DD-PBE0 on HSE06 geometries gives a substitutional Ca impurity at the Ga site neighboring a substitutional Mn impurity at the Ga site (Ca(Ga)–Mn(Ga)) in alpha-GaN (charge -1, spin 2, about Cs symmetry, nucleus: Ga with 4 N at 1.92 to 1.96 Å, 3.21 Å from the atom with the most spin, mean of 2 alike) a quadrupole coupling eQVzz/h of ⁶⁹Ga of -4.82 MHz and a net spin on the atom (in its Voronoi cell) of 0.012 electrons.